Simulation summary

Calculations on RbGeICl₂ in No. 8 with r2SCAN+rVV10 yield a bulk modulus of 12 GPa.
Calculations on (CH₇N₄)(N₂SO₂F₅) in No. 2 with r2SCAN+rVV10 yield a bulk modulus of 18 GPa.
With r²SCAN, we obtain for ScBi₃O₆ in No. 148 a bulk modulus of 86 GPa.
Calculations on VMnLiO₄ in No. 63 with r2SCAN+U yield a bulk modulus of 100 GPa.
With r2SCAN+rVV10, we obtain for SnPdY₂ in No. 225 a bulk modulus of 84 GPa.
With r²SCAN, we obtain for Bi₂BeTi₄ in No. 140 a bulk modulus of 83 GPa.
Calculations on FeBa₃SbO₇ in No. 63 with r²SCAN yield a bulk modulus of 117 GPa.
With r²SCAN, we obtain for Sr₂YTaO₆ (strontium yttrium tantalate) in No. 14 a bulk modulus of 150 GPa.
With r²SCAN, we obtain for Tb₅GeSi₂ in No. 140 a bulk modulus of 66 GPa.
Calculations on AlIn₃P₄ in No. 215 with r²SCAN yield a bulk modulus of 74 GPa.
With r²SCAN, we obtain for Y4Ni3Zn in Pmm2 a bulk modulus of 75 GPa.
Calculations on V₂ScO₄ in No. 141 with r2SCAN+U yield a bulk modulus of 185 GPa.